Simulation summary

GaN (P63mc), recoiling Ga atom, wurtzite structure, bonded to 4 N, 192-atom cell at 0 K, kicked along [-0.7 1 -0.3 0.12], 50° from pointing at a bonded neighbour, on a line that passes 0.8 Å from the Ga atom 3.1 Å ahead, one trajectory after a recoil of 35.7 eV by HSE06 on r2SCAN geometries (remark: not checked against measurements) => E_stored (relaxed defect configuration) 11.77 eV